PBE0 gives NaInSe2 in #166 a computed band gap Eg of 2.55 eV.

As measured, TlSe (I4/mcm) has a band gap of 0.74 eV (298 K). r2SCAN0 gives tetragonal TlSe (on the r2SCAN+rVV10 structure) a computed band gap Eg of 1.23 eV.

r2SCANh gives Pb2MnO4 in #114 (on the r2SCAN+U structure) a computed band gap Eg of 2.42 eV.

HSE06 hybrid DFT predicts that Na3MoO4Cl in #129 has a computed band gap Eg of 6.07 eV.